First-principles data

When gold substituting for titanium (Au_Ti) in D019 AlTi₃ (1-in-18 replacement) is calculated with vdW-DF-cx (remark: doubtful: it includes the strain energy of another functional's geometry), the substitution energy is -0.19 eV. When a neutral oxygen vacancy (Vac_O) (next to 1 Ta) in VTa₂O₆ (No. 12) (36-atom simulation cell) is calculated with r2SCAN+D3(BJ), the net magnetic moment of the simulation cell (spin only) is 12 Bohr magnetons and the maximum local spin moment is 2.353 Bohr magnetons. We ran r2SCAN on the (101) Cu₄AuY₅ surface (No. 123) (thickness t = 10.2 Å) and found that its mean nearest-neighbour distance is 2.868 Å, its film thickness t from the outermost nuclear positions is 9.305 Å and its smallest interatomic separation is 2.569 Å. We ran r2SCAN+rVV10 on Sr2TaNbO6 (P4/mmm) and found that its electronic DOS in a window of about ±0.4 eV centered on the Fermi energy is 0.225 states/eV per atom.